DFT results

## SrCuTeF (P4/nmm), -1.2% uniaxial strain along [100]
r²SCAN results
energy relative to the unstrained cell: 0.834 meV/atom
uniaxial stress, positive in tension: -1.079 GPa

## CdGeAsSb (Cc), +2% biaxial strain in the (100) plane
GGA-PBEsol results
energy relative to the unstrained cell: 7.025 meV/atom
mean in-plane stress, positive in tension: 1.981 GPa

## silica (Ibam), -3.6% biaxial strain in the (010) plane, other dimensions held
GGA-PBEsol results
energy relative to the unstrained cell: 9.701 meV/atom
mean in-plane stress, positive in tension: -3.479 GPa

## Ca3PBr3 (Pm-3m), -1.5% uniaxial strain along [001], other dimensions held
r²SCAN results
energy relative to the unstrained cell: 2.013 meV/atom
uniaxial stress, positive in tension: -1.539 GPa

## B1 magnesium selenide, -2% uniaxial strain along [111]
r²SCAN results
energy relative to the unstrained cell: 3.058 meV/atom
uniaxial stress, positive in tension: -2.370 GPa

## AlGaPAs (R3m), -3% uniaxial strain along [0001], other dimensions held
r²SCAN results
energy relative to the unstrained cell: 10.80 meV/atom
uniaxial stress, positive in tension: -5.362 GPa

## 27R-silicon carbide, -0.8% biaxial strain in the (0001) plane
GGA-PBEsol results
energy relative to the unstrained cell: 2.512 meV/atom
mean in-plane stress, positive in tension: -4.942 GPa

## η-Sn4Au (Ccce), +1.6% uniaxial strain along [100]
GGA-PBEsol results
remark: doubtful
energy relative to the unstrained cell: 0.912 meV/atom

## bismuth selenobromide (P2_1/m), +2.25% shear strain between [010] and [100]
r²SCAN+D3(BJ) results
energy relative to the unstrained cell: 0.353 meV/atom
shear stress: 0.155 GPa

## barium zincate (P3_121), -3% uniaxial strain along [1-100], other dimensions held
rigid-ion Morse (force field) results
energy relative to the unstrained cell: 5.852 meV/atom
uniaxial stress, positive in tension: -3.743 GPa

## zinc aluminum selenide (I-42m), +2% biaxial strain in the (110) plane
GGA-PBEsol results
energy relative to the unstrained cell: 5.782 meV/atom
mean in-plane stress, positive in tension: 1.913 GPa

## beryllium nitride (P6_3/mmc), +2.4% biaxial strain in the (0001) plane
PET-OMAD-S (machine-learned potential) results
energy relative to the unstrained cell: 13.43 meV/atom
mean in-plane stress, positive in tension: 12.61 GPa